| compound | space group | functional | atomic volume [Å^3/atom] |
|---|---|---|---|
| YCuIn | P63/mmc, no. 194 | DFT (PBEsol) | 20.8 |